Task: estimate the GGA-PBE result for pyrite-type MgTe2 (+1.5% biaxial strain parallel to (111), zero out-of-plane strain).
Answer: mean nearest-neighbour distance 2.866 Å, shortest Te nearest-neighbour distance 2.794 Å and longest Te bond length in the first coordination shell 3.016 Å

Q: What does SCAN give for GeSc2Se2Te2 (I-4m2)?
A: The computed minimum direct band gap is 0.607 eV.

Task: estimate the GGA-PBE result for W2Al (P42/mnm).
Answer: average volume per atom 15.4 Å3/atom

Task: estimate the GGA-PBEsol result for Fe1 Ru1 (Pm-3m, No. 221) (+2% biaxial strain parallel to (001), zero out-of-plane strain).
Answer: magnetization M 0.00 Bohr magnetons per atom